NaAg3Li4S4 [P-43m] (+2% biaxial strain in the (001) plane) was studied in LDA, where its energy difference ΔE with respect to the unstrained lattice equals 3.761 meV atom⁻¹ and its avg. in-plane stress (+ = tension) equals 1.696 GPa. Within TPSS, a two-dimensional crystal of AuBr (aurous bromide) (+6% uniaxial strain in its plane, at right angles to a shortest lattice vector) is found to have an energy difference ΔE with respect to the unstrained lattice of 3.060 meV atom⁻¹ and an in-plane uniaxial stress (+ tensile, − compressive) of 0.384 N/m. Within GFN1-xTB (tight binding), pilsenite (Bi4Te3) (-3% biaxial strain in the (0001) plane) is found to have an energy difference ΔE with respect to the unstrained lattice of 10.13 meV atom⁻¹ and an avg. in-plane stress (+ = tension) of -1.744 GPa. Within PBE+SOC, ordered Sn0.75Si0.25 [P-4m2, No. 115] (-3% biaxial strain in the (100) plane) is found to have an energy difference ΔE with respect to the unstrained lattice of 16.90 meV atom⁻¹ and an avg. in-plane stress (+ = tension) of -2.790 GPa.